Crystal  Case  Method  Remark  Transition level above valence band of Al0.5Ga0.5N (+2/+1) [eV]  Transition level below conduction band of Al0.5Ga0.5N (+2/+1) [eV]
an N vacancy near the interface of pseudomorphic Al0.5Ga0.5N on GaN(0001)  4.1 Å into the Al0.5Ga0.5N from interface 2, the N face, (000-1), of GaN against Al0.5Ga0.5N, at a site bonded to 2 Al + 2 Ga  DFT-HSE06  one site in one model; a metastable level; this method missed its lab check  0.76  3.39